Calculated properties

PBEsol+DMFT run on orthorhombic TiAgGa (Amm2) finished: long-time d-shell moment in the paramagnet (maximum over sites) = 0.387 Bohr magnetons, largest instantaneous d-shell moment m_inst = 1.700 Bohr magnetons, m*/m_band = 1.339